DFT results

Task: estimate the r2SCAN result for intermetallic Rh6Ir2Zn (space group No. 12).
Answer: real part of the dielectric function at 633 nm -30 and ε_2 at 633 nm 34